First-principles data

Calculations on PdLiIn2 in #225 with DFT-HSE06 (remark: without LO-TO splitting) yield a highest zone-center phonon of 317 cm⁻¹. With DFT-r2SCAN, we obtain for TiNbVBi in I4/mmm (+1% biaxial strain in the (100) plane, other dimensions held) a lowest optical phonon at the zone centre (negative if imaginary) of 70.68 cm⁻¹. Calculations on In5GaS8 in I-4 (at 4 GPa) with HISS yield a volume of 21.2 Å³ per atom. Calculations on InP in P42/mnm with PBEsol+SOC (remark: doubtful: it includes the strain energy of another functional's geometry) yield an energy relative to the zinc blende structure of 68.94 meV/atom. Calculations on Cs3RbAu2Bi2 in Pm with MACE-MPA-0 (machine-learned potential) (remark: doubtful: it relaxed to a cell whose proportions differ from the given one's by over 8%) yield a shear modulus (Hill average) of 4.49 GPa, a Young's modulus (Hill average) of 12.03 GPa, a Poisson's ratio (Hill average) of 0.340, a longitudinal speed of sound in a polycrystal of 1.749 km/s, a transverse speed of sound in a polycrystal of 0.862 km/s and an elastic Debye temperature of 81.31 K. With DFT-PBEsol, we obtain for Cu2ZnBr4 in #111 a volume of 24.3 Å³ per atom. With DFT-r2SCAN, we obtain for PtCuAl2 in #225 a formation energy of -0.70 eV per atom. With DFT-r2SCAN, we obtain for HfNb2Ru3 in #123 a density of states within about 0.2 eV of the Fermi level of 1.099 states/eV per atom. Calculations on K2SbO3F in #107 with RPA@r²SCAN yield a formation energy of -2.03 eV per atom. With DFT-PBEsol, we obtain for Ti4Ni4In2BiSb in #82 (remark: without LO-TO splitting) a highest zone-center phonon of 263 cm⁻¹. Calculations on RuPt5 in #65 with DFT-PBEsol yield a bulk modulus of 296 GPa. With DFT (LDA), we obtain for IrB in Cmcm a density of states within about 0.2 eV of the Fermi level of 0.119 states/eV per atom and an energy relative to the P4/nmm structure of -9.42 meV/atom. With rVV10, we obtain for PbGeS2 in Amm2 a volume of 24.0 Å³ per atom. With DFT-PBEsol, we obtain for Li2B2STe2Se in #5 an electron effective mass of 0.41 electron masses. With DFT-r2SCAN, we obtain for NbCo2Cu in Fm-3m a density of 9.351 g/cm³, a mean distance to the nearest neighbour of 2.510 Å, a lattice constant a of 5.798 Å and a mean distance from the Cu site to its 8 nearest neighbours of 2.510 Å. Calculations on ordered Ge0.5Si0.5O2 in #65 ((001) in-plane biaxial strain of -2%) with DFT-HSE06 yield a calculated smallest direct gap of 5.593 eV.